1. NaCaCdSb (#216): PET-OMAD-S (machine-learned potential) arithmetic mean of the Voigt and Reuss shear moduli 18.56 GPa, modulus of elasticity (Hill average) 46.56 GPa, elastic constant C11 51.47 GPa, elastic constant C12 21.67 GPa, elastic constant C44 21.49 GPa, Poisson's ratio (Voigt–Reuss–Hill average) 0.255
2. K2Li2SeTe (#99), [110] axis strained uniaxially by -2.4%: PBEsol lowest zone-centre optic mode frequency (negative when imaginary) 78.35 cm⁻¹, average ε_∞ 4.405, direction-averaged n(0) 2.099